First-principles data

We ran rev-vdW-DF2 on PF3 adsorbed on the (100) facet of RuAl with Al as the terminating layer (remark: an adsorbate has partly split; some starts fell apart, so it may be short-lived) and found that its shortest interfacial P–Al bond, adsorbate P to surface Al is 2.71 Å, its shortest interfacial F–Al bond, adsorbate F to surface Al is 1.79 Å and its maximum F–P bond distance in the adsorbate is 2.10 Å.